First-principles data

Crystal & Space group & System & Method & Remark & Enthalpy of formation [eV atom⁻¹] & measured \\
\hline
B$_{4}$Ca$_{2}$GaO$_{14}$Sc$_{3}$ & R3 & - & SevenNet-0 (machine-learned potential) & - & -2.87 & - \\
Al$_{2}$C$_{2}$Cr$_{3}$Ta & P3m1 & - & MS-PBEl & - & -0.11 & - \\
CsFI & I4/mmm & - & r2SCAN meta-GGA & - & -2.03 & - \\
BaO$_{6}$SrZr$_{2}$ & I$\bar{4}$2m & - & DFT (PBEsol) & - & -3.38 & - \\
Sr2SnPtO6 & Fm-3m & - & HSE06 hybrid DFT & doubtful: it includes the strain energy of another functional's geometry & -1.87 & - \\
RuTa$_{4}$ & I4/m & - & PET-OMat-S (machine-learned potential) & - & -0.22 & - \\
Nb$_{2}$ReTe$_{6}$ & C2/m & - & rev-vdW-DF2 & - & -0.27 & - \\
SrOs2O6 & P63/mcm & - & SCAN & - & -1.55 & - \\
TaNi4Al5 & P4/mmm & - & DFT-LDA & doubtful: it includes the strain energy of another functional's geometry & -0.61 & - \\
Bi$_{5}$S$_{4}$Si & I4/m & - & BLYP & - & -0.07 & - \\
SeTi$_{2}$ & P6$_{3}$/mmc & - & PET-MAD-S 1.6 (machine-learned potential) & - & -0.86 & - \\
Ti6AlSnC2 & Fm-3m & - & MACE-MPA-0 (machine-learned potential) & - & -0.63 & - \\
Bi$_{2}$Sb$_{2}$SeTe$_{5}$ & Cm & - & PBEsol+D3 & doubtful: it includes the strain energy of another functional's geometry & -0.17 & - \\
TiFePt2 & I4/mmm & - & DFT (PBEsol) & - & -0.71 & - \\
Ga8P2As4BiSb & I-42m & - & mBEEF & doubtful: it includes the strain energy of another functional's geometry & -0.30 & - \\
Ca3P2O8 & Cmce & - & r2SCAN meta-GGA & - & -3.04 & Ca3P2O8 (phase not stated): formation enthalpy -4120.8 kJ/mol (single crystal, 298 K) \\
HgCu4S5 & I-4 & - & r2SCAN meta-GGA & - & -0.25 & - \\
Hg$_{2}$PbSSe$_{2}$ & Cmc2$_{1}$ & - & PET-MAD-S 1.6 (machine-learned potential) & - & -0.31 & - \\
Se$_{10}$Sn$_{4}$W & R3m & - & r2SCAN+rVV10 & - & -0.19 & - \\
ScAl4N5 & Immm & - & HSE06 hybrid DFT & doubtful: it includes the strain energy of another functional's geometry & -1.45 & - \\
CoHf$_{2}$ & I4/mcm & - & rMS-RPBEl & - & -0.30 & - \\
Pt3Ni4 & Immm & spins ferromagnetic & r2SCAN meta-GGA & - & -0.12 & - \\
RuSi & P4/nmm & - & r2SCAN meta-GGA & - & -0.48 & RuSi (phase not stated): formation enthalpy -84.5 kJ/mol (298 K) \\
Ru4Co2PtNi & Amm2 & - & N12 & doubtful: it includes the strain energy of another functional's geometry & 0.11 & - \\
AuS$_{2}$Sb & Pnma & - & rev-vdW-DF2 & - & -0.13 & - \\
RhPdAs & P4/nmm & - & SevenNet-l3i5 (machine-learned potential) & - & -0.44 & - \\
AgNaZnSiTe4 & I-4 & - & HSE06 hybrid DFT & - & -0.39 & - \\
Al$_{3}$CoW$_{4}$ & Cm & - & PET-OMat-S (machine-learned potential) & - & 0.02 & - \\
Ba5Sr3Ca2Zn2 & Imm2 & - & DFT (PBEsol) & - & -0.04 & - \\
AuNbPd$_{2}$ & R$\bar{3}$m & - & rev-vdW-DF2 & doubtful: it includes the strain energy of another functional's geometry & -0.20 & - \\
Mo$_{2}$Se$_{6}$Ta & Cm & - & rev-vdW-DF2 & - & -0.72 & - \\
As$_{2}$SSb$_{2}$Te$_{5}$ & - & free-standing 2D crystal & rev-vdW-DF2 & doubtful: it includes the strain energy of another functional's geometry & -0.02 & - \\